Simulation summary

Task: estimate the r2SCAN+rVV10 with HSE06 band edges result for a fluorine dopant on an oxygen site in Ba2OSe [Pmn21] (defect formation energy minimized over growth conditions) (remark: further charges may be stable).
Answer: formation energy (EF = Eg/2) -0.86 eV

Q: What does r2SCAN with HSE06 band edges give for a bismuth-on-barium antisite in Ba2Bi2O7 [Imma] (lattice site 4a (0 0 0), host decomposition products as atomic reservoirs) (remark: further charges may be stable; Its formation energy is below zero at every Fermi level, so either the crystal takes up this defect in bulk, or a competing phase that would limit it isn't listed)?
A: The formation energy (EF = Eg/2) is -0.97 eV.

Q: What does r2SCAN with HSE06 band edges give for Cr on Ti's site in Ti3O3N2 [Cmcm] (site 8f at 0 0.14 0.55, in equilibrium with the phases into which the crystal would decompose)?
A: The formation energy (EF = Eg/2) is 1.28 eV.

Task: estimate the r2SCAN with HSE06 band edges result for Cl on O's site in Ba3V2O8 [R-3m] (site 6c at 0 0 0.33, in the growth that favours it most) (remark: further charges may be stable).
Answer: formation energy (EF = Eg/2) 1.20 eV